DFT results

GaCoLa₂O₆ (space group R3̄) was studied in DFT (r2SCAN), where its electronic dielectric constant equals 5.78, its lowest optical phonon frequency at Γ equals 69 cm⁻¹, its highest zone-centre phonon wavenumber with the longitudinal-optical (LO) correction equals 720 cm⁻¹ and its average frequency of the IR-active modes equals 185 cm⁻¹.

Within DFT (r2SCAN), the (201) facet of NiBiSe (space group P2₁3) is found to have a surface energy of 0.53 J m-2.

Within fully quasi-harmonic phonons in HSE06 (with r2SCAN's k-mesh correction), AlScZn₃O₆ (space group R3m) is found to have an average linear thermal expansion coefficient at 300 K (HSE06, full QHA) of 5.7 10⁻⁶/K.

Within r2SCAN+rVV10, SmLa₂Si₂ (space group P4/mbm) is found to have a ΔEf of -0.75 eV atom⁻¹.

Within DFT (r2SCAN), Au (space group Pm-3n) is found to have a ΔEf of 0.12 eV atom⁻¹.

Within DFT (r2SCAN), ScGa (space group Cmcm) is found to have a root mean square Fermi velocity of 3.85 10⁵ m/s, an ωp (E ∥ a) of 3.65 eV, an intraband plasma frequency for b-axis polarisation of 2.92 eV and an unscreened plasma frequency along c of 3.90 eV.

Sr2InTaO6 (space group P21/c) was studied in DFT (r2SCAN), where its theoretical density equals 7.01 g/cc, its decomposition energy (negative if stable) equals -42 meV/atom and its cohesive energy per atom equals 6.05 eV atom⁻¹.

Mg₃Se₂S (space group P3̄m1) was studied in DD-RSH-CAM with spin-orbit coupling, where its calculated DD-RSH-CAM Eg(min. direct) − Eg(fundamental) equals 0.86 eV.

Within r2SCAN+U with independent particles and HSE06's gap, delafossite CuFeO2 (space group R-3m) (gap: HSE06, wavelength: 589, thickness: 50) is found to have a linear absorption coefficient at a wavelength of 589 nm of 9.75 per μm, a theoretical maximum solar cell efficiency for a film 50 nm thick of 13.3 % and an IPA optical dielectric constant of 6.25.

ErNa₃I₆ (space group C2) was studied in r2SCAN+rVV10, where its theoretical density equals 4.47 g/cc and its decomposition energy (negative if stable) equals 10 meV/atom.

Within r2SCAN+U, CrK₂OF₅ (space group Cmcm) is found to have a calculated Eg of 2.18 eV.

Within Meep, on r2SCAN+rVV10, In₄Te₃Se (space group P2/c) is found to have a wire-grid polarizer extinction ratio at 193 nm of 9.8 dB and a 193 nm transmittance as a wire-grid polarizer of 23 %.